optB88-vdW//rev-vdW-DF2 predicts that the reaction Ru(C2H5)Cp(CO)2* → Ru(C2H5)(CO)2* + (Cp)* on Ru(0001) (remark: this method puts whole depositions too far uphill) has a ΔE of reaction with adsorbates at infinite separation of -1.25 eV.